3C-SiC (F-43m), Ta on Si's site, charge +1, no free-carrier scattering
functional: r2SCAN + T-matrix and Boltzmann transport
remark: this method missed its lab check on dopants that give free carriers; the defect's scattering is probably a little low; rough, as it's largely extrapolated to long waves
phonon heat conductivity for 1 × 10²¹ defects per cubic centimeter at room temperature: 47.5 W/(m·K)